First-principles data

Compound & Symmetry & Functional & Result \\
\hline
Fe$_{2}$Sc$_{2}$CP$_{2}$ & C2/m & r2SCAN & plasma frequency 2.53 eV; root mean square (RMS) electron velocity on the Fermi surface 2.60 ×10⁵ m/s; λ × ρ$_{0}$ 21.6 ×10⁻¹⁶ Ω m²; smallest principal plasma frequency 2.06 eV; largest intraband plasma frequency 2.92 eV; resistivity scaling figure of merit ρλ for the best axis 17.4 ×10⁻¹⁶ Ω m² \\
AlMgYCa & P4mm & r2SCAN & plasma frequency 3.19 eV; root mean square (RMS) electron velocity on the Fermi surface 3.95 ×10⁵ m/s; λ × ρ$_{0}$ 21.2 ×10⁻¹⁶ Ω m² \\
Ir$_{3}$Ti$_{2}$Zr & P4/mmm & r2SCAN & plasma frequency 3.65 eV; root mean square (RMS) electron velocity on the Fermi surface 3.94 ×10⁵ m/s; λ × ρ$_{0}$ 16.6 ×10⁻¹⁶ Ω m²; smallest principal plasma frequency 2.03 eV; largest intraband plasma frequency 4.23 eV; resistivity scaling figure of merit ρλ for the best axis 12.8 ×10⁻¹⁶ Ω m² \\
LaSr$_{8}$ & I4/mmm & r2SCAN & plasma frequency 1.77 eV; root mean square (RMS) electron velocity on the Fermi surface 2.62 ×10⁵ m/s; λ × ρ$_{0}$ 48.7 ×10⁻¹⁶ Ω m²; smallest principal plasma frequency 1.74 eV; largest intraband plasma frequency 1.83 eV; resistivity scaling figure of merit ρλ for the best axis 44.2 ×10⁻¹⁶ Ω m² \\